DFT results

tetragonal Pt2Pd3 in I4/mmm, +1.5% biaxial strain in the (110) plane | LDA | DOS within ~0.2 eV of E_F: 1.972 states/eV per atom
KSrRhF6 in P312 | PET-MAD-S 1.6 (machine-learned potential) | V/N: 16.6 Å3/atom
tetragonal MgSc3FeCo in I4/mmm | HSE06 (remark: doubtful: the cells may be in different spin or electronic states, so their differences needn't come from the stated change) | V/N: 17.8 Å3/atom
tetragonal RbGaO2 in I-42d | MACE-MPA-0 (machine-learned potential) | elastic stiffness coefficient c44: 35.15 GPa | polycrystalline Poisson's ratio ν (Hill average): 0.309 | longitudinal wave velocity of the polycrystalline aggregate: 4.595 km/s | S-wave velocity of the polycrystalline material: 2.417 km/s | θ_D from the mean sound velocity: 313.0 K
orthorhombic Co2RhAl3 in Cmmm | HSE06 | DOS within ~0.2 eV of E_F: 0.200 states/eV per atom
trigonal In5AlN6 in P31m | evGW@r2SCAN | calculated minimum vertical band gap: 0.818 eV
tetragonal AgScSe2 in I-42d | MS-PBEl | formation enthalpy: -0.98 eV per atom
monoclinic CaOCl in C2/m | rev-vdW-DF2 | lowest ω_opt(Γ) (< 0 if imaginary): 96.04 cm^-1
monoclinic LuAsS2 in Cm | PET-MAD-S 1.6+D3(BJ) (machine-learned potential) (remark: without LO-TO splitting) | highest Γ-point phonon frequency: 369 cm^-1
monoclinic Zn3PCl3 in Pm | r²SCAN | lowest ω_opt(Γ) (< 0 if imaginary): 54.23 cm^-1 | direction-averaged optical dielectric constant: 3.998 | zero-frequency electronic refractive index (directional average): 2.000
tetragonal CuInSe2 in P-4m2 | LDA | ΔE relative to I-42d: 2.87 meV per atom
L12-ordered CrPt3 | r2SCAN+SOC | magnetic moment: 0.75 μB per atom; vs measured: saturation moment per atom 0.545 μB (Cu3Au type, 0 K, ordered state)
rhombohedral Ru2Pt3 in R-3m, +1.6% biaxial strain in the (0001) plane | BEEF-vdW | DOS within ~0.2 eV of E_F: 1.212 states/eV per atom | energy difference ΔE with respect to the unstrained lattice: 11.78 meV per atom | direction-averaged in-plane stress σ_ip (positive for tension): 7.407 GPa
trigonal InAl5P4As2 in P3m1, on the lattice of InAl5P4Sb2 | r²SCAN | lowest ω_opt(Γ) (< 0 if imaginary): 43.84 cm^-1
trigonal Mg3HgZn2Te6 in P3m1 | HSE06 | formation enthalpy: -0.75 eV per atom
trigonal Sb3AlN3P in P3m1 | vdW-DF-cx (remark: doubtful: it includes the strain energy of another functional's geometry) | formation enthalpy: 0.28 eV per atom
orthorhombic Ca2MgPAs in Cmc2_1, +0.8% biaxial strain in the (010) plane | LDA | V/N: 23.3 Å3/atom
hexagonal BaPbSe2 in P6_3/mmc | LDA (remark: without LO-TO splitting) | highest Γ-point phonon frequency: 175 cm^-1
rhombohedral Ga2Al5N7 in R3m | PBEsol | calculated minimum vertical band gap: 2.738 eV
orthorhombic KNa3C4N4 in Fmm2 | RPA@r2SCAN (remark: doubtful: the cell and its end members may not have kept one structure) | excess enthalpy over a mechanical mixture of Pmmn NaCN and Pmmn KCN: 10.77 meV per atom
fluorite CaF2, +1.5% uniaxial strain along [110] | r²SCAN | lowest ω_opt(Γ) (< 0 if imaginary): 247.2 cm^-1
tetragonal BaCuSnGe2 in I4mm | r²SCAN | V/N: 23.2 Å3/atom
HfCoGe2 in P4/nmm, +4.5% biaxial strain in the (110) plane | r²SCAN | DOS within ~0.2 eV of E_F: 0.456 states/eV per atom | energy difference ΔE with respect to the unstrained lattice: 54.37 meV per atom | direction-averaged in-plane stress σ_ip (positive for tension): 11.33 GPa
orthorhombic Mg3HgO4 in Pmmm | r2SCAN-L | formation enthalpy: -2.10 eV per atom
cubic HfMnIrRh in F-43m | r²SCAN | V/N: 15.8 Å3/atom
hexagonal Ti2As in P-62m | BEEF-vdW (remark: doubtful: the average over energy may be far from the value at the Fermi level itself, and can even change the other way) | DOS within ~0.2 eV of E_F: 1.222 states/eV per atom
monoclinic ZnCdSn2P2As2 in C2 | PET-MAD-S 1.6+D3(BJ) (machine-learned potential) | formation enthalpy: -0.21 eV per atom
Cu4Zn2SiGeS8 in Pm | PBEsol | electron effective mass m*: 0.20 m₀
NaBiF4 in P4/mmm | r²SCAN | electron effective mass m*: 0.51 m₀
tetragonal CaSc2Au3 in P4/mmm, on the lattice of CaY2Au3 | r²SCAN | DOS within ~0.2 eV of E_F: 0.706 states/eV per atom | Drude ħω_p (ab-plane component): 5.146 eV | in-plane ρλ product: 11.19 10⁻¹⁶ Ω m²
hexagonal NbRuSi in P-6m2, on the lattice of NbRuGe | PBEsol | DOS within ~0.2 eV of E_F: 0.552 states/eV per atom | average electron speed at the Fermi level: 5.214 10⁵ m/s
orthorhombic Na2TlPO4 in Imm2 | PBEsol (remark: without LO-TO splitting) | highest Γ-point phonon frequency: 996 cm^-1